triclinic H6 Ni1 O6 V1 (P1, #1) | r²SCAN+U+rVV10 | calculated energy band gap 1.48 eV
La2(CN2)3 (C2/m) | hybrid DFT (HSE06) | calculated energy band gap 3.80 eV